According to PBEsol, RuNiAl3 (110) in I4mm, No. 107 (8.6-Å-thick slab) has a surface energy of 1.78 J/m2.
At the PBE level, rock-salt barium monotelluride (110) (12.5-Å-thick slab) shows a surface energy of 0.51 J/m2.
According to PBE, the (100) surface of TiNbO4 in Cmmm (13.2 Å film) (remark: doubtful: it includes the strain energy of another functional's geometry) has a surface energy of 0.44 J/m2.
At the revPBE level, Rb4PtPdC4 (11-20) in P-3m1, No. 164 (5.3-Å-thick slab) (remark: doubtful: it includes the strain energy of another functional's geometry) shows a surface energy of 0.24 J/m2.
According to PBE, the (110) surface of PdNiGaAl in P4mm (6.2 Å film) (remark: doubtful: it includes the strain energy of another functional's geometry) has a surface energy of 1.20 J/m2.
According to LDA, tetragonal lanthanum carbide (001) (9.8-Å-thick slab) has a surface energy of 1.08 J/m2.
At the PET-MAD-S 1.6 (machine-learned potential) level, orthorhombic palladium monosilicide (001) (12.3-Å-thick slab) shows a surface energy of 1.62 J/m2.
At the PBE+D3 level, SiCO4 (110) in C2221, No. 20 (4.5-Å-thick slab) (remark: doubtful: it includes the strain energy of another functional's geometry) shows a surface energy of 0.58 J/m2.